DFT results

## Ba2FeNbO6 in P4/mmm, tetragonal, 67% unlike-species pairs, P4/mmm ordering
DFT-HSE06 results
magnetization M: 0.50 μB per atom

## Si2VW in Pmc2_1, orthorhombic
DFT (LDA) results
magnetization M: 0.00 μB per atom